Simulation summary

At the LDA level, YTh2Fe in Cmcm shows an E_form of -0.09 eV per atom.
According to PBE, Rb4PbO4 in P-421c, #114 has a volume per atom of 24.4 Å3/atom.
At the r2SCAN+rVV10 level, AcBiO3 in P4/nmm, #129 shows a bulk modulus B of 67 GPa.
At the r2SCAN+U+rVV10 fit to orders, Monte Carlo level, Ca4CoO5 in R-3m, #166 (transition: Néel) shows a Néel point from a spin-model fit to magnetic orders of 40 K.
According to r2SCAN, GdOs3B in P63/mmc, #194 has a rigidity modulus of 63 GPa and a tensile modulus of 174 GPa.
According to r2SCAN+U, BaPbV2O6 in I4mm has a bulk modulus B of 63 GPa.
According to r2SCAN+rVV10, Ca3CCl2 in Immm, #71 has a calculated bandgap energy of 0.51 eV.
At the PBE level, GdScSi in I4/mmm shows a density of 5.49 g cm⁻³, a signed distance to the hull of all other phases (positive above) of -9 meV atom⁻¹, a cohesive energy E_c of 4.79 eV per atom and a density of states at the Fermi level of 0.69 per eV per atom.
At the r2SCAN level, Li2MnF6 in I4122 shows a density of 1.29 g cm⁻³, a signed distance to the hull of all other phases (positive above) of 133 meV atom⁻¹ and a cohesive energy E_c of 4.13 eV per atom.
According to r2SCAN, NaNi4Sb2 in R-3m has a rigidity modulus of 16 GPa and a tensile modulus of 45 GPa.
At the r2SCAN+rVV10 level, BaSiP2 in C2/c shows an E_form of -0.75 eV per atom.
According to PBE, ScBeSi2 in P4/nmm has a density of 3.13 g cm⁻³, a signed distance to the hull of all other phases (positive above) of 34 meV atom⁻¹, a cohesive energy E_c of 4.64 eV per atom and a density of states at the Fermi level of 0.34 per eV per atom.
According to r2SCAN, NH4Sn2I5 in I222, #23 has a net magnetic moment μ of 0.00 μB/atom.
At the r2SCAN+U level, CuCoFeO4 in Imma, #74 shows a maximum local magnetic moment of 3.98 μ_B, a saturation magnetisation μ_0M_s of 0.63 T, an absolute spin polarisation at the Fermi level of 11 % and an energy of the lowest non-ferromagnetic order relative to the ferromagnetic state of -96 meV per magnetic atom.
According to PBE, lead metatantalate in P-31m, #162 has a volume per atom of 15.0 Å3/atom.
According to r2SCAN, LiMn2O3(OH)3 in Cm has an E_form of -1.71 eV per atom.
At the PBEsol level, Li3FeN2 in Ibam shows a maximum local magnetic moment of 2.11 μ_B, a saturation magnetisation μ_0M_s of 0.00 T and an energy of the lowest non-ferromagnetic order relative to the ferromagnetic state of -219 meV per magnetic atom.
According to HSE06, ordered Cs0.5Rb0.5InF3 in R3, #146 has a calculated bandgap energy of 4.10 eV.
At the HSE06 level, AgAl3Te5 in P1 shows an E_form of -0.54 eV per atom.
At the r2SCAN+U+rVV10 level, Tl3MoCl5 in C2, #5 shows a volume per atom of 29.0 Å3/atom.
At the PBE level, ThICl3 in I213, #199 shows an E_form of -1.93 eV per atom.
According to r2SCAN, Bi4Co3MnO12 in P4mm has a density of 8.13 g cm⁻³, a signed distance to the hull of all other phases (positive above) of 80 meV atom⁻¹, a cohesive energy E_c of 4.37 eV per atom and a density of states at the Fermi level of 0.12 per eV per atom.
According to r2SCAN+rVV10, terlinguaite (Hg2OCl) has a rigidity modulus of 18 GPa and a tensile modulus of 50 GPa.
According to r2SCAN, RbMnCl4 in R-3 has a volume per atom of 27.9 Å3/atom.